Computed values

- an O vacancy near the interface of amorphous HfO2 on monolayer WSe2, 6.3 Å into the amorphous HfO2 from interface 1, at a site bonded to 3 Hf: HSE06+D3(BJ) (remark: one site in one model; one charge is only metastable; the glass itself may hold the carrier; a nearby site is lower; a lower state of another sort isn't counted; includes a wider rearrangement of the stack; not converged with the cell's size; a lower structure may be missing; this method missed its lab check) CTL (+2/+1) referenced to the VBM of single-layer WSe2 2.25 eV, depth of the (+2/+1) trap level below the conduction band edge of monolayer WSe2 -0.50 eV, (+2/+1) charge transition level above the a-HfO2 VBM 4.59 eV, energy from the +2/+1 transition level up to the amorphous HfO2 CBM 0.97 eV, CTL (+2/0) referenced to the VBM of single-layer WSe2 2.17 eV, depth of the (+2/0) trap level below the conduction band edge of monolayer WSe2 -0.42 eV